Computed values

GaN (10$\bar{1}$0) surface, bare before adsorption, with 4.1 × 10¹⁴ Cl atoms/cm² adsorbed, reaction HCl(g) → Cl(surface) + 1/2 H2(g), 0.99 nm² cell by HSE06//r2SCAN+rVV10 (remark: not checked against measurements) => mean energy change of the reaction on going from zero to this coverage -0.38 eV
initially clean, unterminated 4H-SiC(11$\bar{2}$0) after adsorbing 0.9 nm⁻² of O, reaction 1/2 O2(g) → O(surface), 1.07 nm² cell by RPBE//r2SCAN+rVV10 (remark: r2SCAN+rVV10 missed its lab check on metals; a rebuilt layer, which a real surface needn't reach; this coverage is unstable against its neighbours, or a lower structure was missed) => mean energy change of the reaction on going from zero to this coverage -2.53 eV
InP (110) surface, bare before adsorption, with 2.0 × 10¹⁴ O atoms/cm² adsorbed, reaction 1/2 O2(g) → O(surface), 1.47 nm² cell by RPBE//r2SCAN+rVV10 (remark: r2SCAN+rVV10 missed its lab check on metals; a rebuilt layer, which a real surface needn't reach) => mean energy change of the reaction on going from zero to this coverage -2.47 eV, average ΔE of reaction over the coverage range from 0.7 per nm² to the present coverage -2.92 eV
F-terminated Si(111) (one F per top Si atom) with 3.5 F per nm² additionally adsorbed, reaction 1/2 F2(g) → F(surface), 1.15 nm² cell by rev-vdW-DF2//r2SCAN+rVV10 (remark: r2SCAN+rVV10 missed its lab check on metals; a rebuilt layer, which a real surface needn't reach) => mean energy change of the reaction on going from zero to this coverage -3.62 eV, average ΔE of reaction over the coverage range from 1.7 per nm² to the present coverage -4.02 eV
fluorinated TiO$_2$ anatase (001) carrying 4.7 atop F per square nanometre, after each of 4.7 O per square nanometre was replaced by 2 F, reaction O(surface) + 2 HF(g) → 2 F(surface) + H2O(g), 1.28 nm² cell by RPBE//r2SCAN+rVV10 (remark: not checked against measurements; a rebuilt layer, which a real surface needn't reach) => mean energy change of the reaction on going from zero to this coverage -0.87 eV, average ΔE of reaction over the coverage range from 3.1 per nm² to the present coverage -0.99 eV
hydrogen-terminated diamond(100) (2×1), a single H on every dimer atom, after 2.0 HF per nm² have adsorbed, reaction HF(g) → HF(surface, split or whole), 1.01 nm² cell by rev-vdW-DF2//r2SCAN+rVV10 (remark: r2SCAN+rVV10 missed its lab check on metals; a rebuilt layer, which a real surface needn't reach) => mean energy change of the reaction on going from zero to this coverage 0.39 eV, average ΔE of reaction over the coverage range from 1.0 per nm² to the present coverage -0.35 eV
hydroxylated monoclinic ZrO$_2$ (001) slab, 7.5 bridging OH per nm², 1.9 OH per nm² replaced by F, reaction OH(surface) + HF(g) → F(surface) + H2O(g), 1.07 nm² cell by rev-vdW-DF2//r2SCAN+rVV10 (remark: not checked against measurements) => mean energy change of the reaction on going from zero to this coverage -0.46 eV, average ΔE of reaction over the coverage range from 0.9 per nm² to the present coverage -0.45 eV
initially bare tetragonal SrTiO3(001), TiO2-ended, after replacing 5.0 O per nm² by S, reaction O(surface) + H2S(g) → S(surface) + H2O(g), 1.21 nm² cell by HSE06//r2SCAN+rVV10 (remark: not checked against measurements; a rebuilt layer, which a real surface needn't reach) => mean energy change of the reaction on going from zero to this coverage -0.19 eV, average ΔE of reaction over the coverage range from 2.5 per nm² to the present coverage 0.32 eV
Br-covered Mo(211) at a coverage of 4.1 Br atoms/nm², starting from the clean surface, reaction Br(g) → Br(surface), 0.97 nm² cell by r2SCAN+rVV10 (remark: this method missed its lab check; r2SCAN+rVV10's magnetism here may be an artefact) => mean energy change of the reaction on going from zero to this coverage -4.51 eV
I-covered Ru(10$\bar{1}$0) at a coverage of 6.5 I atoms/nm², starting from the clean surface, reaction HI(g) → I(surface) + 1/2 H2(g), 0.92 nm² cell by rev-vdW-DF2//r2SCAN+rVV10 (remark: r2SCAN+rVV10 missed its lab check; its electronic state is in doubt; r2SCAN+rVV10's magnetism here may be an artefact) => mean energy change of the reaction on going from zero to this coverage -2.28 eV
H-covered Au(100) at a coverage of 23.8 H atoms/nm², starting from the clean surface, reaction 1/2 H2(g) → H(surface), 1.34 nm² cell by r2SCAN+rVV10 (remark: this method missed its lab check; a rebuilt layer, which a real surface needn't reach) => mean energy change of the reaction on going from zero to this coverage 0.25 eV, average ΔE of reaction over the coverage range from 17.8 per nm² to the present coverage 0.48 eV
initially bare Si-Co-Si-trilayer-terminated CoSi$_2$(111) after adsorption of 0.9 I per nm², reaction HI(g) → I(surface) + 1/2 H2(g), 1.10 nm² cell by r2SCAN+rVV10 (remark: not checked against measurements) => mean energy change of the reaction on going from zero to this coverage -1.62 eV
partially F-substituted Ge(100)-(2×1) with one OH and one H per dimer and all OH on the same side of the row, 2.3 OH nm⁻² exchanged for F, reaction OH(surface) + HF(g) → F(surface) + H2O(g), 1.28 nm² cell by r2SCAN+rVV10 (remark: this method missed its lab check on metals) => mean energy change of the reaction on going from zero to this coverage -0.28 eV, average ΔE of reaction over the coverage range from 1.6 per nm² to the present coverage -0.28 eV
TiN (100) surface, bare before adsorption, with 5.6 × 10¹⁴ S atoms/cm² adsorbed, reaction 1/2 S2(g) → S(surface), 0.71 nm² cell by RPBE//r2SCAN+rVV10 (remark: not checked against measurements; a rebuilt layer, which a real surface needn't reach) => mean energy change of the reaction on going from zero to this coverage -0.96 eV, average ΔE of reaction over the coverage range from 2.8 per nm² to the present coverage -0.82 eV